Computed values

At the r2SCAN meta-GGA level, AuCuF$_6$ in P2$_1$/c, monoclinic (remark: without LO-TO splitting) shows a highest Γ-point phonon frequency of 526 cm-1.
According to r2SCAN+U+rVV10, MnCoO$_4$ in Pmc2$_1$, orthorhombic (remark: without LO-TO splitting) has a highest Γ-point phonon frequency of 636 cm-1.
At the r2SCAN+U level, TiCrO$_3$ in P1, triclinic (remark: without LO-TO splitting) shows a highest Γ-point phonon frequency of 651 cm-1.
According to r2SCAN meta-GGA, Ru$_4$Sr$_7$O$_{19}$ in C2/m, monoclinic (remark: without LO-TO splitting) has a highest Γ-point phonon frequency of 756 cm-1.
At the r2SCAN+U level, CaMn$_2$O$_{10}$P$_2$ in Fddd, orthorhombic (remark: without LO-TO splitting) shows a highest Γ-point phonon frequency of 1133 cm-1.
At the r2SCAN meta-GGA level, Nb$_2$SrBa$_3$O$_9$ in P6$_3$/mmc, hexagonal (remark: has imaginary modes; without LO-TO splitting) shows a highest Γ-point phonon frequency of 839 cm-1.
According to r2SCAN meta-GGA, PtCaSr$_2$O$_6$ in P2$_1$/c, monoclinic (remark: without LO-TO splitting) has a highest Γ-point phonon frequency of 708 cm-1.
According to r2SCAN+U, WZrMn$_2$O$_8$ in Cmmm, orthorhombic (remark: without LO-TO splitting) has a highest Γ-point phonon frequency of 815 cm-1.
At the r2SCAN+rVV10 level, W2MoSe2S4 in P-6m2 (remark: without LO-TO splitting) shows a highest Γ-point phonon frequency of 434 cm-1.
According to r2SCAN+U, V$_2$MnAg$_2$SrO$_8$ in C2/c, monoclinic (remark: without LO-TO splitting) has a highest Γ-point phonon frequency of 912 cm-1.
According to r2SCAN meta-GGA, Ba3ThF10 in Cmcm (remark: has imaginary modes; without LO-TO splitting) has a highest Γ-point phonon frequency of 519 cm-1.
At the r2SCAN+U level, VMnNaO$_4$ in Pnma, orthorhombic (remark: without LO-TO splitting) shows a highest Γ-point phonon frequency of 905 cm-1.
At the r2SCAN+U+rVV10 level, Cr$_3$O$_8$ in C2/m, monoclinic (remark: without LO-TO splitting) shows a highest Γ-point phonon frequency of 1066 cm-1.
At the r2SCAN meta-GGA level, PuTlK$_2$O$_6$ in Fm-3m, cubic (remark: has imaginary modes; without LO-TO splitting) shows a highest Γ-point phonon frequency of 725 cm-1.
According to r2SCAN meta-GGA, PtLaGe$_2$ in Cmcm, orthorhombic (remark: without LO-TO splitting) has a highest Γ-point phonon frequency of 231 cm-1.
According to r2SCAN+U, Cr$_3$AuO$_8$ in C2/m, monoclinic (remark: without LO-TO splitting) has a highest Γ-point phonon frequency of 973 cm-1.